Calculated properties

formula	space group	theory	position of the strongest Raman peak [cm^-1]	percentage of the total Raman spectral area in the strongest line	scattering efficiency per unit path length and solid angle of the strongest Raman peak [×10⁻⁹ per cm per sr]	Raman efficiency summed over all modes [×10⁻⁹ per cm per sr]	average ion-clamped dielectric constant
Ag$_{2}$ZnAlF$_{7}$	Imma	r²SCAN	215	32	4.0	13	2.51